elemental silicon, native Si interstitial complexed with a substitutional Sn dopant, charge +1, spin 1/2, about Cs symmetry, nucleus: Si with 4 Si at 2.35 to 2.38 Å, 3.06 Å from the atom with the most spin, mean of 2 alike by HSE06 (remark: this charge is never the stable one; the isotropic part lacks core polarization) => ²⁹Si HFC Axx (principal value of smallest magnitude) -16.7 MHz, middle principal silicon-29 HFC value by magnitude -16.8 MHz, largest-magnitude principal value of the ²⁹Si hyperfine tensor -21.2 MHz
4H-carborundum, substitutional B on the C site, 4H polytype, charge +1, spin 1, on the quasi-cubic site of C, about Cs symmetry, nucleus: Si with 3 C at 1.87 to 1.88 Å and 1 B at 2.01 Å, 2.01 Å from the atom with the most spin by HSE06 (remark: the ground state is unsure; the isotropic part lacks core polarization) => ²⁹Si HFC Axx (principal value of smallest magnitude) 13.4 MHz, middle principal silicon-29 HFC value by magnitude 14.0 MHz, largest-magnitude principal value of the ²⁹Si hyperfine tensor -14.2 MHz